DFT results

- Heusler Ru$_2$MnGe: r2SCAN calculated band gap E$_g$ 0.0 eV
- AgMgF$_5$ (space group P2$_1$/m): HSE06 calculated band gap E$_g$ 3.5 eV
- beta-ZrNBr: HSE06 calculated band gap E$_g$ 2.4 eV
- BiMg$_2$InO$_6$ (space group R3): HSE06 calculated band gap E$_g$ 2.8 eV
- Ga$_2$GeTe (space group I$\bar{4}$2d): r2SCAN calculated band gap E$_g$ 0.7 eV
- Mg$_2$ZnBN$_3$ (space group P6$_3$/mmc): evGW0 calculated band gap E$_g$ 2.8 eV
- Ca$_4$SbBr$_5$ (space group C2/m): HSE06 calculated band gap E$_g$ 2.0 eV
- NbRhP (space group Pnma): r²SCANh calculated band gap E$_g$ 0.0 eV [experimental value: band gap = 0 eV (C37 (Co2Si type), a metal, no gap)]
- SbTeI (space group P3m1): HSE06 calculated band gap E$_g$ 1.2 eV [experimental value: SbTeI (phase not stated): optical gap = 1.28 eV (in the basal plane, E perpendicular to c)]
- cubic SnTe: HSE06 calculated band gap E$_g$ 0.2 eV [experimental value: band gap = 0.3 eV (0 K)]
- Y2GaI2 (space group P-3m1): optB86b-vdW calculated band gap E$_g$ 0.0 eV
- Si$_2$H$_2$Te (space group P2$_1$/m): r²SCAN+rVV10 calculated band gap E$_g$ 1.3 eV